Crystal; System; Functional; Remark; Result
hydrogenated a-SiCN containing 39 atom % H (Si36N22C28H54 supercell); reaction Si-CH3 + H2 → Si-H + CH4 of one molecule with one Si-CH3 bond, single site chosen for a low-energy transition state: bond length 1.87 Å, Si under attack with 2 N and 2 C neighbors, departing C with 3 H and 1 Si neighbors and angles to the bond of 109°, 110° and 114°; PBE0-D3(BJ) on r²SCAN+rVV10 geometries; the glass is a bond-switching model; "calculated Γ-point band gap of the cell before the molecule is introduced 5.39 eV; calculated Γ-point band gap of the supercell in the pre-reaction complex 5.42 eV; calculated Γ-point band gap of the cell at the transition state 5.33 eV; calculated zone-centre energy gap of the cell at the product geometry 5.38 eV"
hydrogenated amorphous silicon nitride (a-SiN:H, 20 at.% H, Si44N62H26 supercell); reaction Si-N + H2O → Si-OH + H-N of one molecule with one Si-N bond, at a typical 1.76 Å bond making Si–N–Si angles of 120° and 122°, target Si bonded to 4 N, leaving N to 3 Si; PBE0-D3(BJ) on r²SCAN+rVV10 geometries; the glass is a bond-switching model; "calculated Γ-point band gap of the cell before the molecule is introduced 6.19 eV; calculated Γ-point band gap of the supercell in the pre-reaction complex 6.17 eV"
P2O5-SiO2 glass with an atomic ratio Si:P of 8:1 (model composition Si32P4O74); reaction Si-O + HBr → Si-Br + H-O of one molecule with one Si-O bond, for one representative 1.61 Å Si–O bond, attacked Si coordinated by 4 O, leaving O by 2 Si, Si–O–Si angle 162°; r²SCAN+rVV10; the glass is a bond-switching model; "calculated Γ-point band gap of the cell before the molecule is introduced 5.77 eV; calculated Γ-point band gap of the supercell in the pre-reaction complex 5.55 eV"
amorphous phase of Hf2Si2O5N2; reaction Hf-O + H2O → Hf-OH + H-O of one molecule with one Hf-O bond, at one 2.11 Å bond taken as typical, where the attacked hafnium bonds to 4 O and 2 N and the departing oxygen to 1 Si and 2 Hf, making angles of 97° and 100° with the bond; PBE0-D3(BJ) on r²SCAN+rVV10 geometries; "a learned potential made the glass; the attacked bond doesn't fully break"; calculated zone-centre energy gap of the cell at the product geometry 5.13 eV
amorphous SiO2 containing one OH for every six silicon atoms (simulated as Si36O75H6); reaction Si-OH + HF → Si-F + H2O of one molecule with one Si-OH bond, at a representative 1.61 Å Si–O bond, with the attacked Si coordinated by 4 O, and the leaving O by 1 H and 1 Si at 124° to that bond; PBE0-D3(BJ) on r²SCAN+rVV10 geometries; "the glass is a bond-switching model; the highest of 2 saddles"; calculated Γ-point band gap of the cell at the transition state 8.18 eV
amorphous phase of Zr2Al2O7; reaction Zr-O + HF → Zr-F + H-O of one molecule with one Zr-O bond, for cleavage of one typical Zr–O bond of length 2.38 Å, Zr center bound to 7 O, departing O bound to 1 Al and 3 Zr, angles at O of 87°, 90° and 129° to the bond; PBE0-D3(BJ) on r²SCAN+rVV10 geometries; a learned potential made the glass; calculated Γ-point band gap of the cell before the molecule is introduced 5.81 eV
x = 1.75 composition of a-SiOₓ modeled by Si40O70; reaction Si-O + NH3 → Si-NH2 + H-O of one molecule with one Si-O bond, one selected typical bond of 1.63 Å, first shell of 3 O and 1 Si around the attacked Si and 2 Si around the departing O, whose bond angle is 147°; r²SCAN+rVV10; "the glass is a bond-switching model; the attacked bond doesn't fully break"; "calculated Γ-point band gap of the cell at the transition state 4.88 eV; calculated zone-centre energy gap of the cell at the product geometry 4.82 eV"
a-Si:H with 10 at.% H (H12Si108 model); reaction Si-H + H2 → Si-H + H2 of one molecule with one Si-H bond, at one 1.49 Å bond picked as typical, with the attacked Si bonded to 1 H and 3 Si, and the leaving H to 1 Si; PBE0-D3(BJ) on r²SCAN+rVV10 geometries; a learned potential made the glass; "calculated Γ-point band gap of the cell before the molecule is introduced 2.33 eV; calculated Γ-point band gap of the supercell in the pre-reaction complex 2.35 eV; calculated Γ-point band gap of the cell at the transition state 2.28 eV; calculated zone-centre energy gap of the cell at the product geometry 2.33 eV"
amorphous SiBCN with 8 at.% H (Si28B24N54C8H10 model); reaction Si-C + H2 → Si-H + H-C of one molecule with one Si-C bond, at one 1.77 Å bond picked for a low transition state and for a low product, with the attacked Si bonded to 2 N and 1 C, and the leaving C to 1 B and 2 Si at angles of 110° and 117° to the bond; PBE0-D3(BJ) on r²SCAN+rVV10 geometries; "the glass is a bond-switching model; this glass's gap and easiest reactions may be those of defects"; "calculated Γ-point band gap of the cell before the molecule is introduced 4.09 eV; calculated Γ-point band gap of the supercell in the pre-reaction complex 4.08 eV"
organosilica glass (SiCOH) with Si:CH3 = 3:2 (model composition Si27C18O45H54); reaction Si-CH3 + H2 → Si-H + CH4 of one molecule with one Si-CH3 bond, one representative site, d(Si–C) = 1.83 Å, attacked Si bound to 3 O + 1 C, leaving C to 3 H + 1 Si, ∠Si–C–X = 109°, 111°, 112°; PBE0-D3(BJ) on r²SCAN+rVV10 geometries; the glass is a bond-switching model; "calculated Γ-point band gap of the cell before the molecule is introduced 7.97 eV; calculated Γ-point band gap of the supercell in the pre-reaction complex 8.04 eV; calculated Γ-point band gap of the cell at the transition state 6.63 eV; calculated zone-centre energy gap of the cell at the product geometry 8.03 eV"
amorphous phase of Ta2O5; reaction Ta-O + NH3 → Ta-NH2 + H-O of one molecule with one Ta-O bond, for cleavage of one 2.04 Å bond selected for a low transition-state energy, where the attacked Ta has 6 O neighbors and the departing O has 2 Ta neighbors, with an Ta–O–Ta angle of 110°; PBE0-D3(BJ) on r²SCAN+rVV10 geometries; a learned potential made the glass; "calculated Γ-point band gap of the cell before the molecule is introduced 5.52 eV; calculated Γ-point band gap of the supercell in the pre-reaction complex 5.46 eV"
hydrogenated amorphous silicon carbide (SiC:H) with 42% H (modelled as Si40C44H60); reaction Si-C + NH3 → Si-NH2 + H-C of one molecule with one Si-C bond, at one 1.92 Å bond picked for a low transition state, with the attacked Si bonded to 1 H and 3 C, and the leaving C to 4 Si at angles of 82°, 110° and 130° to the bond; PBE0-D3(BJ) on r²SCAN+rVV10 geometries; the glass is a bond-switching model; calculated Γ-point band gap of the cell before the molecule is introduced 4.47 eV
amorphous Si3N4; reaction Si-N + H2 → Si-H + H-N of one molecule with one Si-N bond, at one 1.75 Å bond picked as typical, with the attacked Si bonded to 4 N, and the leaving N to 3 Si at angles of 113° and 123° to the bond; PBE0-D3(BJ) on r²SCAN+rVV10 geometries; a learned potential made the glass; "calculated Γ-point band gap of the cell before the molecule is introduced 5.17 eV; calculated Γ-point band gap of the supercell in the pre-reaction complex 5.18 eV"
hydrogenated a-SiCN containing 21 atom % H (Si46N32C26H28 supercell); reaction Si-N + HF → Si-F + H-N of one molecule with one Si-N bond, one reaction site chosen for its low-lying saddle point, scissile bond 1.81 Å, target Si with a first shell of 2 N and 2 C, leaving N shared by 3 Si at 95° and 130° to the scissile bond; PBE0-D3(BJ) on r²SCAN+rVV10 geometries; "the glass is a bond-switching model; this glass's gap and easiest reactions may be those of defects; the highest of 2 saddles"; calculated Γ-point band gap of the cell at the transition state 4.66 eV
amorphous Si2N2O; reaction Si-O + HF → Si-F + H-O of one molecule with one Si-O bond, at one 1.61 Å bond picked as typical, with the attacked Si bonded to 3 O and 1 N, and the leaving O to 2 Si at an angle of 122° to the bond; PBE0-D3(BJ) on r²SCAN+rVV10 geometries; "a learned potential made the glass; the attacked bond doesn't fully break"; calculated zone-centre energy gap of the cell at the product geometry 5.98 eV
amorphous phase of Al2O3; reaction Al-O + H2S → Al-SH + H-O of one molecule with one Al-O bond, for one 1.77 Å Al–O bond chosen for its low-energy transition state, attacked Al coordinated by 4 O, leaving O by 3 Al, Al–O–Al angles 91° and 138° to that bond; PBE0-D3(BJ) on r²SCAN+rVV10 geometries; a learned potential made the glass; "calculated Γ-point band gap of the cell before the molecule is introduced 6.23 eV; calculated Γ-point band gap of the supercell in the pre-reaction complex 6.27 eV"